First-principles data

Task: estimate the r2SCAN meta-GGA result for cubic Ti3TaO (space group Pm-3m).
Answer: heat of formation -1.16 eV/atom

Q: What does PET-MAD-S 1.6 (machine-learned potential) give for rhombohedral Mg2Pb3S3Se2 (space group R-3m)?
A: The heat of formation is -1.01 eV/atom.